Computed values

formula	space group	case	theory	result
In3Sc2AlN6	P31m, No. 157	-	PET-OMat-S (machine-learned potential)	average volume per atom 14.5 Å³ per atom
TaNb2C3	Immm, No. 71	uniaxial [001] strain of -2.25%	DFT-r2SCAN	maximum first-shell Ta–neighbour separation r_max 2.244 Å; mean transverse normal strain 0.533 %
rhodochrosite (MnCO3)	-	uniaxial [11-20] strain of +1%	PBE+U	net magnetization 0.00 μ_B/atom
Mo2S3Se	-	sheet, strained +1.2% along both in-plane axes	DFT-r2SCAN	computed electronic band gap 1.38 eV